DFT results

* alpha-quartz SiO2 (space group P3221), N on O's site next to Zr on Si's site, charge +2, C1 symmetry, local vibrational mode: the only one, mainly a stretch of O-N: r2SCAN meta-GGA (remark: its lab check passed, but had no case like this; may lie within the host's longitudinal optical band) ω_harm 1292 1/cm, localised-mode wavenumber in the harmonic approximation for ¹⁵N rather than ¹⁴N on the defect's N site 1268 1/cm, harmonic vibrational frequency with ¹⁸O substituted for ¹⁶O at an O site 1.33 Å from the defect N atom 1265 1/cm